Simulation summary

formula  space group  method  net magnetization [μB per atom]
As2CoAlO6  Pmm2  DFT (LDA)  0.40